Simulation summary

With r2SCAN+rVV10, we obtain for a surface Cu atom (bonded to 9 Cu, and to B of the adsorbate; level with the adsorbate-free surface's top heavy atom; one of 2 alike) beside the adsorbed product of the step BCl3 → BCl2* + Cl* on pristine copper (111) substrate (adsorbate coverage of 1.14 per nm²) (remark: the product may have lower forms) a smallest bond length d(Cu–Cu) of 2.45 Å, a d$_{max}$(Cu–Cu) of 2.57 Å and a surface–adsorbate Cu–B bond length of 2.14 Å.